First-principles data

HSE06 predicts that the Pt_Si–O_i complex in diamond cubic Si (No. 227) (charge +1, spin 1/2, about Cs symmetry, nucleus: Si with 3 Si at 2.36 to 2.39 Å and 1 Pt at 2.37 Å, 2.37 Å from the atom with the most spin, mean of 2 alike) (remark: probably depends on the cell's size; the isotropic part lacks core polarization) has an isotropic hyperfine constant a(²⁹Si) of -12.4 MHz and a ²⁹Si anisotropic hyperfine parameter b (with A∥ = a + 2b) of -9.40 MHz.
harmonic transition-state theory on r2SCAN+rVV10//rev-vdW-DF2 gives the surface step NH3* + F* → NH2* + HF* on the (0001) face of cobalt (remark: the same calculation in rev-vdW-DF2 missed its lab check on barriers) a log10 of the forward rate constant in s⁻¹ at 200 °C, per site at unit coverages of 2.5, a log10 of the forward rate constant in s⁻¹ at 300 °C, per site at unit coverages of 4.3, a log10 of the forward rate constant in s⁻¹ at 400 °C, per site at unit coverages of 5.5 and a base-10 logarithm of the per-site reverse rate constant in s⁻¹ at 300 °C and unit coverages of 12.2.
r2SCAN+rVV10//rev-vdW-DF2 gives the reaction Ir(acac)3* → Ir(CH3C(O)CC(CH3)O)(acac)2* + H* on Ir(111) precovered with 23.6 B per nm² (1.61 nm² cell, acac: acetylacetonate) (remark: the same calculation in rev-vdW-DF2 missed its lab check on clean surfaces' barriers; the search may have missed a lower arrangement of the layer) an activation energy from the adsorbed reactant of 1.64 eV and a transition-state energy relative to the gas-phase reactant of -0.28 eV.
PBE0-D3(BJ)/SMD//B3LYP-D4 gives the cleavage of the Ti–O bond by aqueous HF2⁻ in the Ti(OH)3-OTi(OH)3 cluster model of TiO2 (3 additional explicit water molecules, 1 M etchant, pathway in which the metal first binds the incoming group) (remark: this method missed its lab check; the metal has fewer neighbors than in many solids, so may react far more easily than its film; the metal may hold too few waters; ωB97M-V's barriers on metals are below measured ones; forms with a further bridge, which can be much lower, were left out) a ΔG‡ at 25 °C (maximum rise in G from the reactants or any prior minimum) of 43.8 kJ mol⁻¹ and a log10 of the reaction rate per bond in 1/s from the Eyring equation at 25 °C with 1 M etchant of 5.1.